crystal; space group; functional; remark; result; expt.
ordered Cs₀.₇₅Rb₀.₂₅Sn; R3m; HSE06; -; theoretical least direct gap 1.23 eV; -
MgMn₄ZnAs₄; I-42m; HSE06; -; theoretical least direct gap 1.56 eV; -
CaMnO₂Cl; Cmcm; r2SCAN+U; -; theoretical least direct gap 3.55 eV; -
lutetium oxybromide (LuOBr); Pmmn; HSE06; -; theoretical least direct gap 5.74 eV; -
cesium hexafluoroniobate (CsNbF₆); P3m1; PBE0; -; "theoretical least direct gap 8.63 eV; density 2.97 g/cm³"; -
Li₃PrAs₂; P-3m1; HSE06; 4f levels left out; theoretical least direct gap 1.30 eV; -
CaCrF₅; C2/c; r2SCAN+U; -; theoretical least direct gap 3.37 eV; -
CsTlIn₂Te₄; I422; HSE06; -; theoretical least direct gap 2.31 eV; -
vanadium(III) bromide (VBr₃); C2/c; HSE06; -; "theoretical least direct gap 2.78 eV; density 3.34 g/cm³"; VBr3 (BiI3 type, R-3): density 4.2 g/cm³ (298 K, pycnometer)
SrThN₂; R-3m; HSE06; -; theoretical least direct gap 1.87 eV; -
Li₃ZnScS₄; Pm; GGA-PBEsol; -; theoretical least direct gap 1.59 eV; -
RbTeF₅; Cmcm; HSE06; -; theoretical least direct gap 7.17 eV; -